- La2Al2Se in C2/m: DFT-r2SCAN density of states within about 0.4 eV of the Fermi energy 0.403 states/eV per atom
- CsCl-type TiCo: MS2 density of states within about 0.4 eV of the Fermi energy 0.667 states/eV per atom, spin polarisation near the Fermi level 61.64 %, highest spin moment of any atom 1.299 μ_B